DFT results

Compound	Symmetry	System	Theory	Distance from N to Mg (the 6 nearest Mg) [Å]	Stretching force constant between N and Mg (the 6 nearest Mg) [eV/Å²]
magnesium oxide (MgO)	Fm-3m	nitrogen-for-oxygen substitution, charge -1	DFT-HSE06	2.05	4.5